{"formula": "ZnSnAsP", "sg": "Cc", "case": "for T = 600 K", "xc": "r2SCAN", "frequency below which heat is carried (50%) [cm-1]": 36, "frequency below which heat is carried (90%) [cm-1]": 87}
{"formula": "LaCrOS₂", "sg": "Pnma", "case": "for T = 600 K", "xc": "r2SCAN", "frequency below which heat is carried (50%) [cm-1]": 63, "frequency below which heat is carried (90%) [cm-1]": 211}
{"formula": "Na₂ZnS₂", "sg": "Ibam", "case": "for T = 300 K", "xc": "r2SCAN", "frequency below which heat is carried (50%) [cm-1]": 41, "frequency below which heat is carried (90%) [cm-1]": 167}
{"formula": "RbDyS₂", "sg": "R3̄m", "case": "for T = 300 K", "xc": "r²SCAN+rVV10", "frequency below which heat is carried (50%) [cm-1]": 57, "frequency below which heat is carried (90%) [cm-1]": 106}
{"formula": "SrAs", "sg": "P6̄2m", "case": "for T = 300 K", "xc": "r²SCAN+rVV10", "frequency below which heat is carried (50%) [cm-1]": 60, "frequency below which heat is carried (90%) [cm-1]": 117}
{"formula": "CsNiBr₃", "sg": "P6₃/mmc", "case": "for T = 300 K", "xc": "r²SCAN+U+rVV10", "frequency below which heat is carried (50%) [cm-1]": 43, "frequency below which heat is carried (90%) [cm-1]": 122}
{"formula": "ScAl2CON", "sg": "R-3m", "case": "at 300 K", "xc": "r2SCAN", "frequency below which heat is carried (50%) [cm-1]": 111, "frequency below which heat is carried (90%) [cm-1]": 331}
{"formula": "Mg₂Ga₂SeS₄", "sg": "P3̄m1", "case": "for T = 300 K", "xc": "r²SCAN+rVV10", "frequency below which heat is carried (50%) [cm-1]": 72, "frequency below which heat is carried (90%) [cm-1]": 124}
{"formula": "ZnAuF₅", "sg": "P1̄", "case": "for T = 300 K", "xc": "r2SCAN", "frequency below which heat is carried (50%) [cm-1]": 47, "frequency below which heat is carried (90%) [cm-1]": 182}
{"formula": "In₆Se₃S₂", "sg": "R3̄m", "case": "for T = 300 K", "xc": "r²SCAN+rVV10", "frequency below which heat is carried (50%) [cm-1]": 39, "frequency below which heat is carried (90%) [cm-1]": 105}
{"formula": "ZrGeSeS₃", "sg": "Cmc2₁", "case": "for T = 300 K", "xc": "r²SCAN+rVV10", "frequency below which heat is carried (50%) [cm-1]": 59, "frequency below which heat is carried (90%) [cm-1]": 135}
{"formula": "NaDySe₂", "sg": "R3̄m", "case": "for T = 300 K", "xc": "r²SCAN+rVV10", "frequency below which heat is carried (50%) [cm-1]": 67, "frequency below which heat is carried (90%) [cm-1]": 140}
{"formula": "Sr₂MnAsO₆", "sg": "I4/m", "case": "for T = 600 K", "xc": "r²SCAN+U", "frequency below which heat is carried (50%) [cm-1]": 83, "frequency below which heat is carried (90%) [cm-1]": 310}
{"formula": "alpha-MgSO₄", "case": "for T = 300 K", "xc": "r2SCAN", "frequency below which heat is carried (50%) [cm-1]": 119, "frequency below which heat is carried (90%) [cm-1]": 226}
{"formula": "CaGeF", "sg": "R3̄m", "case": "for T = 600 K", "xc": "r2SCAN", "frequency below which heat is carried (50%) [cm-1]": 63, "frequency below which heat is carried (90%) [cm-1]": 147}
{"formula": "AgCuIn₂S₄", "sg": "I4̄2m", "case": "for T = 300 K", "xc": "r2SCAN", "frequency below which heat is carried (50%) [cm-1]": 31, "frequency below which heat is carried (90%) [cm-1]": 91}
{"formula": "orthorhombic Mn₃V₂O₈", "case": "for T = 300 K", "xc": "r²SCAN+U", "frequency below which heat is carried (50%) [cm-1]": 62, "frequency below which heat is carried (90%) [cm-1]": 150}
{"formula": "HoPS", "sg": "Pnma", "case": "for T = 600 K", "xc": "r2SCAN", "frequency below which heat is carried (50%) [cm-1]": 70, "frequency below which heat is carried (90%) [cm-1]": 161}
{"formula": "CaF₂", "sg": "P4₂/mnm", "case": "for T = 300 K", "xc": "r2SCAN", "frequency below which heat is carried (50%) [cm-1]": 103, "frequency below which heat is carried (90%) [cm-1]": 251}
{"formula": "Gd₇YO₁₂", "sg": "I2₁2₁2₁", "case": "for T = 300 K", "xc": "r2SCAN", "frequency below which heat is carried (50%) [cm-1]": 45, "frequency below which heat is carried (90%) [cm-1]": 92}
{"formula": "calcite LuBO₃", "case": "for T = 300 K", "xc": "r2SCAN", "frequency below which heat is carried (50%) [cm-1]": 55, "frequency below which heat is carried (90%) [cm-1]": 145}
{"formula": "orthorhombic perovskite TbScO₃", "case": "for T = 300 K", "xc": "r2SCAN", "frequency below which heat is carried (50%) [cm-1]": 57, "frequency below which heat is carried (90%) [cm-1]": 272}
{"formula": "MgP₂", "sg": "P4₃2₁2", "case": "for T = 600 K", "xc": "r2SCAN", "frequency below which heat is carried (50%) [cm-1]": 55, "frequency below which heat is carried (90%) [cm-1]": 106}
{"formula": "gamma-GaSe", "sg": "R3m", "case": "for T = 600 K", "xc": "r²SCAN+rVV10", "frequency below which heat is carried (50%) [cm-1]": 53, "frequency below which heat is carried (90%) [cm-1]": 104}